First-principles data

SrAl2Sb2 in R-3m, #166, absolute temperature 300 K; r2SCAN+rVV10; ω at 50% κph accumulation: 66 1/cm; ω at 90% κph accumulation: 104 1/cm
AuInS2 in P63/mmc, #194, absolute temperature 600 K; r2SCAN meta-GGA; ω at 50% κph accumulation: 40 1/cm; ω at 90% κph accumulation: 106 1/cm
MgRh2SnO6 in R3, #146, absolute temperature 600 K; r2SCAN meta-GGA; ω at 50% κph accumulation: 76 1/cm; ω at 90% κph accumulation: 151 1/cm
SbAs2P in Pm, #6, absolute temperature 300 K; r2SCAN+rVV10; ω at 50% κph accumulation: 61 1/cm; ω at 90% κph accumulation: 96 1/cm
MgCdZn2Te4 in I-42m, #121, absolute temperature 300 K; r2SCAN+rVV10; ω at 50% κph accumulation: 27 1/cm; ω at 90% κph accumulation: 67 1/cm
wurtzite MgO, absolute temperature 600 K; r2SCAN meta-GGA; ω at 50% κph accumulation: 187 1/cm; ω at 90% κph accumulation: 354 1/cm
ZnNiPtO4 in Imma, #74, absolute temperature 300 K; r2SCAN+U; ω at 50% κph accumulation: 59 1/cm; ω at 90% κph accumulation: 122 1/cm
Mg3TeO6 in R3, #146, absolute temperature 600 K; r2SCAN meta-GGA; ω at 50% κph accumulation: 89 1/cm; ω at 90% κph accumulation: 221 1/cm